| Compound | Space group | Functional | Remark | Spin moment per Fe atom [Bohr magnetons] |
|---|---|---|---|---|
| Tb3Fe5O12 | Ia-3d | rev-vdW-DF2 | 4f moments left out | 3.50 |